formula & lab value & functional & remark & result \\
\hline
a-ZrO$_{2}$ covered by Al$_{3}$Ir & - & DFT (r2SCAN) & a learned potential made the glass & work function of the parted electrode 4.094 eV; unrelaxed work of separation 2.300 J/m² \\
TiSb/ZnO (000$\bar{1}$) contact & - & DFT (r2SCAN) & - & interface energy -1.79 J/m² \\
GaN (100) [F$\bar{4}$3m]/SiC (100) [F$\bar{4}$3m] heterojunction, lattice match 2 & the interface of SiC with GaN: conduction band offset 0.62 eV (in size, on 6H-SiC, type-II) & r2SCAN+rVV10 & this method missed its lab check & conduction offset (film less substrate) 0.22 eV \\
GaN (110) [F$\bar{4}$3m]/ZnAs$_{2}$ (010) [P2$_{1}$/c] & - & r2SCAN+rVV10 & - & work of separation 0.67 J/m²; shortest distance across 1.88 Å; interface dipole -0.53 eV \\
Cr (110)/MoB$_{2}$ (01$\bar{1}$2) & - & r2SCAN+rVV10 & - & spacing 1.76 Å \\
C2/m SrBi2O4(100) on R-3m KDyS2(10-14) & - & r2SCAN+rVV10 with HSE06 band edges & 4f levels left out & valence offset (film less substrate) -0.66 eV; conduction offset (film less substrate) -0.29 eV \\
SrZr$_{x}$Ti$_{1-x}$O$_{3}$ (x = 0.25)/KNbO$_{3}$ heterojunction grown on PrScO$_{3}$(001) & - & a dielectric-dependent hybrid with spin–orbit coupling & - & hole barrier from the first layer into the second -0.166 eV; calculated first layer's gap 3.661 eV; calculated second layer's gap 2.821 eV \\
PtSb (10$\bar{1}$1) [P6$_{3}$/mmc]/CoF$_{2}$ (110) [P4$_{2}$/mnm] & - & r2SCAN+rVV10 & this method failed a lab check: work of separation & work of separation 0.80 J/m² \\
a-ScO$_{1.09}$N$_{0.27}$/Si stack & - & dielectric-dependent PBE0 & a learned potential made the glass; this method failed its lab check & calculated insulator gap 4.258 eV \\
Pm-3m ScPt3(110) on Pbam Pb3O4(100) & - & r2SCAN+rVV10 & - & shortest distance across 1.94 Å; interface dipole -1.14 eV \\
TiIr/ZnO (10$\bar{1}$0) contact & - & DFT (r2SCAN) & - & interface energy -4.25 J/m² \\
amorphous Ga0.9Zr0.1O1.55 on 4H-SiC & - & r2SCAN with hybrid band edges & a learned potential made the glass & hole barrier 2.499 eV \\
Ni$_{3}$Ge/ZnS (110) contact & - & r2SCAN with HSE06 band edges & this method failed its lab check & electron barrier 1.35 eV; hole barrier 2.00 eV \\
YP (100) [Fm$\bar{3}$m]/Nb$_{3}$Sn (100) [Pm$\bar{3}$n] & - & r2SCAN+rVV10 & - & work of separation 1.89 J/m²; shortest distance across 2.41 Å; contact potential 0.37 eV \\
La (111)/YF$_{3}$ (010) & - & r2SCAN+rVV10 & - & spacing 2.18 Å \\
TiRu (100) [Pm$\bar{3}$m]/SnF$_{4}$ (001) [I4/mmm] & - & r2SCAN+rVV10 & - & shortest distance across 2.12 Å; interface dipole -3.04 eV \\
Nb (110)/MgF$_{2}$ (110) & - & r2SCAN+rVV10 with HSE06 band edges & - & electron barrier 2.50 eV \\
Te$_{2}$SO$_{7}$ (010) [Pmn2$_{1}$]/BAs (110) [F$\bar{4}$3m] & - & r2SCAN+rVV10 & - & work of separation 0.31 J/m²; shortest distance across 1.44 Å; interface dipole 1.71 eV \\
a-Al$_{2}$O$_{3}$ covered by crystalline AlMo, with 2 interfacial O atoms per nm² & - & DFT (r2SCAN) & a learned potential made the glass; this method failed its lab check & effective work function 4.136 eV \\
amorphous Pr0.6Al0.4O1.5 on Si & - & DFT (r2SCAN) & a learned potential made the glass; this method failed its lab check & insulator density 5.242 g/cm³; insulator's optical permittivity 3.567 \\
Ca (111)/KCl (001) & - & r2SCAN+rVV10 & this method failed a lab check: a work of adhesion's change between two substrates & work of separation 0.25 J/m²; work of adhesion (at most twice the metal's surface energy) 0.25 J/m²; contact angle 124 degrees \\
TiSi on Ge(111) & - & DFT (r2SCAN) & - & interface energy 0.71 J/m² \\
P63/m Si3N4(10-10) on I222 Ag2BaSnSe4(100) & - & r2SCAN+rVV10 with HSE06 band edges & - & valence offset (film less substrate) -1.19 eV; conduction offset (film less substrate) 3.73 eV \\
a-HfO$_{2}$ covered by crystalline NbVN$_{2}$ & - & DFT (r2SCAN) & a learned potential made the glass; this method failed its lab check & effective work function 3.945 eV \\
La$_{3}$TaO$_{7}$ (001) [Cmcm]/GdGaO$_{3}$ (001) [Pnma] heterojunction & - & r2SCAN+rVV10 with HSE06 band edges & 4f levels left out & valence offset (film less substrate) 0.64 eV; conduction offset (film less substrate) -0.26 eV \\
TaSn2 on Ge(001) & - & r2SCAN with HSE06 band edges & this method failed its lab check & electron barrier 0.70 eV; hole barrier -0.05 eV \\
Si$_{3}$Ge (112) [P$\bar{4}$m2] [diamond structure (110)]/CaNb$_{2}$O$_{6}$ (010) [Pbcn] heterojunction & - & r2SCAN+rVV10 with HSE06 band edges & - & valence offset (film less substrate) 4.63 eV; conduction offset (film less substrate) 0.17 eV \\
Rh(111) on MgSiN2(100) (β-NaFeO2 structure) & - & r2SCAN+rVV10 with HSE06 band edges & - & electron barrier 3.33 eV \\
CuAu$_{3}$ (110) [Pm$\bar{3}$m]/Bi$_{2}$Al$_{4}$O$_{9}$ (010) [Pbam] & - & r2SCAN+rVV10 & - & shortest distance across 2.02 Å; interface dipole 1.23 eV \\
In$_{0.25}$Ga$_{0.75}$As$_{0.1875}$Sb$_{0.8125}$/In$_{0.1875}$Ga$_{0.8125}$As$_{0.0625}$Sb$_{0.9375}$ heterojunction grown on Al$_{0.9375}$Ga$_{0.0625}$Sb(001) & - & HSE06 with spin–orbit coupling & - & electron barrier from the first layer into the second 0.120 eV; hole barrier from the first layer into the second -0.032 eV; calculated first layer's gap 0.265 eV; calculated second layer's gap 0.354 eV \\
P42/nmc Zn3P2(100) on R3m BaTiO3(11-20) & - & r2SCAN+rVV10 & - & work of separation 1.17 J/m²; shortest distance across 1.95 Å; interface dipole 1.28 eV \\
Cr$_{3}$Si/Ga$_{2}$AsP (001) contact & - & r2SCAN with HSE06 band edges & this method failed a lab check: a barrier's change between two contacts on one III–V crystal; this method failed a lab check: a barrier's change between two nitrides or other such compounds on Si or Ge & electron barrier 1.12 eV; hole barrier 0.69 eV \\